Simulation summary

Calculations on a vacancy on the Si sublattice near the nitrided SiO$_{2}$/4H-SiC interface on the polar faces (5.8 Å into the 4H-SiC from interface 1, the Si face, (0001), of 4H-SiC against nitrided SiO2, at a site bonded to 4 C) with HSE06 (remark: one site in one model; the defect moves or rebonds away from this site; includes a wider rearrangement of the stack; this method missed its lab check) yield a thermodynamic charge-state transition energy (+2/+1) measured from the valence band top of 4H-SiC of 1.34 eV, a +2/+1 charge-transition level with respect to the 4H-SiC CBM, positive below it of 1.79 eV, an E(+2/+1) − E$_{V}$, with E$_{V}$ of amorphous SiO$_{2}$ of 3.84 eV, a trap depth below the conduction band of amorphous SiO$_{2}$, +2/+1 transition of 3.64 eV, a thermodynamic charge-state transition energy (+1/0) measured from the valence band top of 4H-SiC of 1.96 eV and a +1/0 charge-transition level with respect to the 4H-SiC CBM, positive below it of 1.17 eV.